DFT results

ωB97M-V/SMD//B3LYP-D4 run on second transition state in the aqueous cleavage of the Si-C bond of Si(OH)3-CH2SiH3 (a cluster model of SiC or SiCO) by acid hydrolysis with H3O⁺, 3 further explicit waters, etchant at 1 mol/L, dissociative path; at this point: Si-C breaks and H transfer finished: Si-C Wiberg bond order (bond to the leaving group) = 0.16, intrinsic atomic orbital charge on the central Si = 1.95 e, intrinsic atomic orbital charge on the leaving C = -0.94 e
RPBE//rev-vdW-DF2 run on cleavage of adsorbed CH3C into CH3* and C* at the IrSi(011) surface terminated by Si atoms (Miller indices for b < a < c) finished: activation barrier from the adsorbed reactant = 2.15 eV
scalar-relativistic CCSD(T) run on copper–tin neutral-atom pair in isolation, lowest-lying state found, measured from the free-atom dissociation limit (remark: not checked against measurements) finished: interaction energy (1.4 Å apart) = 24.08 eV, interaction energy (1.5 Å apart) = 14.83 eV, interaction energy (1.6 Å apart) = 8.851 eV, interaction energy (1.8 Å apart) = 2.175 eV, interaction energy (2 Å apart) = -0.618 eV, interaction energy (2.2 Å apart) = -1.682 eV
CCSD(T)//ωB97X-D3(BJ) run on gas-phase oxidative addition RhCp(CO) + HI → RhHCpI(CO) (remark: the same calculation in ωB97M-V missed its lab check on transition metals' reaction enthalpies) finished: reaction enthalpy at 298 K = -221.2 kJ/mol
transition-state theory on r2SCAN+rVV10 run on organosilicate glass (SiCOH) with two methyl groups to three Si (modelled as Si27C18O45H54), reaction Si-CH3 + H2O → Si-OH + CH4 of one molecule with one Si-CH3 bond, at one 1.83 Å bond picked for a low transition state, with the attacked Si bonded to 3 O and 1 C, and the leaving C to 3 H and 1 Si at angles of 110°, 111° and 113° to the bond (remark: not checked against measurements; the glass is a bond-switching model; no tunnelling or back reaction) finished: log10 of the prefactor in s⁻¹ (including the zero-point term, 900 °C) = 12.1
binary-encounter-Bethe (BEB) theory on Hartree-Fock orbitals with an ωB97M-V threshold run on gaseous GeF4(NMe3), name: tetrafluoro(trimethylamine)germanium (remark: not checked against measurements) finished: total electron-impact ionization cross section at 100 eV = 15.1 Å², total electron-impact ionization cross section at 200 eV = 13.2 Å², total electron-impact ionization cross section at 500 eV = 8.35 Å², total electron-impact ionization cross section at 1000 eV = 5.22 Å²
transition-state theory on optB88-vdW//r2SCAN+rVV10 run on bare ruthenium(0001), bis(cyclopentadienyl)ruthenium adsorbed on a full inhibitor layer of butylphosphonic acid (bound by BuPO3H2 → PC4H10O3* + ½ H2; 5.7 per nm²), 1.57 nm² slab cell, gas phase at 10 Pa (remark: not checked against measurements; the reference layer relaxed to a lower form; with estimated vibrations) finished: log10 of the equilibrium fractional coverage by the intact molecule, ignoring reactions (250 °C) = -5.2
CCSD(T)//PBE0-D3(BJ) run on the gas-phase reaction Cr(CO)5(NCMe) → Cr(CO)4(NCMe) + CO, NCMe: acetonitrile (remark: the program warned about an electronic state) finished: bond dissociation enthalpy at 298 K = 153.9 kJ/mol
r2SCAN+rVV10 run on O-deficient orthorhombic Pca2_1 HfO2 with uncompensated vacancies on 1.56% of the O sites, (111) film, biaxial misfit strain +2%, Hf32O63 computational cell finished: volume per cation site = 33.81 Å³, mean polar displacement of the anions from their fluorite sites = 0.274 Å, mean in-plane stress (positive if tensile) = 6.9 GPa
transition-state theory on ωB97M-V//r2SCAN+rVV10 run on a-SiO2 (4.1 OH/nm²), SnCl4 adsorbed, 1.45 nm² slab cell, gas phase at 10 Pa (remark: not checked against measurements; one patch of a glass that a learned potential made; the slab has a lower form) finished: log10 of the equilibrium fractional coverage by the intact molecule, ignoring reactions (250 °C) = -6.0
GGA-PBEsol run on (116)[1-10] symmetric tilt boundary (Σ19) in a bcc tantalum bicrystal (remark: the same calculation in r2SCAN missed its lab check) finished: grain boundary energy = 1.462 J/m²
r²SCAN run on N_O in amorphous In-Ga-Zn-O (In:Ga:Zn = 3:1:2), at the oxygen site bound to zinc at 1.93 and 1.94 Å and to indium at 2.05 Å before defect formation (remark: a learned potential made the glass; not checked against measurements, and a related check on crystals missed; a single hole may be bound too weakly; one site in one model) finished: transition level below conduction band (+1/0) = 0.74 eV, transition level below conduction band (0/-1) = 0.13 eV, transition level above valence band (+1/0) = 0.37 eV, transition level above valence band (0/-1) = 0.98 eV
r²SCAN run on amorphous GaZnO_x (Ga/Zn = 1/2), O atom (bonded to 1 Ga and 3 Zn; 3.41 Å from the defect) at an O vacancy (charge 0; the missing O was bonded to 1 Ga and 2 Zn; nearest metals Zn at 1.4 Å, Ga at 1.5 Å, Zn at 2.2 Å, Ga at 3.2 Å and Ga at 3.5 Å) (remark: not checked against measurements; a learned potential made the glass; with the core hole its sign may differ) finished: initial-state O 1s binding-energy shift (relative to its element's mean in the defect-free film) = 0.01 eV, initial-state O 1s binding-energy shift (relative to the same atom without the defect) = -0.16 eV
ωB97M-V//ωB97X-D3(BJ) run on gas-phase dissociation SiEtCl⁻ → SiCl⁻ + C2H5 (remark: not checked against measurements) finished: dissociation energy at 0 K = 2.68 eV
transition-state theory on r2SCAN+rVV10 run on Mo(110) with 3.6×10¹⁴ cm⁻² F adsorbed on the terrace, etch step *MoO + *F → MoOF(g) (the Mo is an adatom, and takes F from the terrace), cell area 1.12 nm² (remark: not checked against measurements; the products lie above the transition state) finished: log10 of the rate constant of crossing the barrier in s⁻¹ (25 °C) = 6.2, log10 of the rate constant of crossing the barrier in s⁻¹ (250 °C) = 9.1, log10 of the rate constant of crossing the barrier in s⁻¹ (600 °C) = 10.7
r²SCAN run on hexagonal indium arsenide (P63mc), γ-line for a rigid shift of 1/3[-12-10] on the (10-10) plane, interplanar spacing 2.49 Å at the slip plane finished: slip vector length = 4.311 Å
harmonic transition-state theory on RPBE//rev-vdW-DF2 run on surface reaction CH2CNCH(ads) + O(ads) → CH2CNC(ads) + OH(ads) on Ir(111) finished: log10 of the forward rate constant in s⁻¹ (200 °C, per site at unit coverages) = -2.4, log10 of the forward rate constant in s⁻¹ (300 °C, per site at unit coverages) = 0.3, log10 of the forward rate constant in s⁻¹ (400 °C, per site at unit coverages) = 2.2, log10 of the backward rate constant in s⁻¹ (300 °C, per site at unit coverages) = 4.7
r2SCAN on r2SCAN+rVV10 geometries run on pristine surface of amorphous InGaZnO4, O atom (bonded to Mo, and to Ga of the surface) of intact adsorbed MoO2Cl2, areal coverage of 0.86 per square nanometer (remark: one small patch, and a learned potential made the glass; partly dissociated, with a bond stretched by over 18%; at best metastable, as a reacted form is lower) finished: Bader charge of O (ground state) = -0.86 e
r²SCAN run on O vacancy near the interface of Hf0.5Zr0.5O2/SiO2 on Si(001), 1.7 Å into the amorphous SiO2 from interface 3, the second interface of SiO2 with Hf0.5Zr0.5O2, at a site bonded to 2 Si, Fermi level at the VBM of Si, against O2 molecules (remark: one site in one model; not checked against measurements) finished: formation energy (charge +1) = 7.13 eV, formation energy (charge 0) = 5.92 eV
r2SCAN + T-matrix and Boltzmann transport run on 4H-silicon carbide, oxygen replacing carbon (O_{C}), polytype 4H, h site of the C sublattice, defect charge +1, spin moment 1 μ_B, 1×10²⁰ defects per cm³, excluding scattering by free carriers (remark: this method missed its lab check on dopants that give free carriers; the defect's scattering is probably a little low; leaves out scattering by the defect's spin or reorientation) finished: lattice thermal conductivity at 300 K (perpendicular to c) = 215 W/(m K), lattice thermal conductivity at 300 K (along c) = 199 W/(m K)
r²SCAN run on wurtzite GaN with Mg on 8.33% of the cation sites and Ti on 8.33% of the cation sites, stress-free, one quasi-random Ga40Mg4Ti4N48 cell (remark: not checked against measurements) finished: lattice constant a = 3.211 Å, lattice constant c = 5.184 Å
B3LYP-D4/C-PCM run on GeH(GeH3)F–H species in the aqueous phase, starting structure, before any attack on the bond at the dash finished: Ge-H distance (bond to the leaving group) = 1.540 Å
optB88-vdW//rev-vdW-DF2 run on reaction 13 Al(C2H5)3(g) + 3 TiF4(g) → Ti3Al(s) + 12 Al(C2H5)2F(g) + 15/2 C2H4(g) + 15/2 C2H6(g) (remark: this method missed its lab check, putting depositions too far uphill) finished: electronic reaction energy = 0.10 eV, reaction free energy with each gas at 1 bar (200 °C) = -7.36 eV, reaction free energy with each gas at 1 bar (300 °C) = -8.86 eV, reaction free energy with each gas at 1 bar (400 °C) = -10.31 eV
r²SCAN run on tetragonal P42/nmc ZrO2 co-doped with Nb on 3.12% of cation sites and N on 1.56% of anion sites, zero stress, one Zr31NbO63N special quasirandom structure (SQS) (remark: not checked against measurements) finished: shortest edge of the pseudocubic cell = 5.091 Å, middle edge of the pseudocubic cell = 5.091 Å, longest edge of the pseudocubic cell = 5.230 Å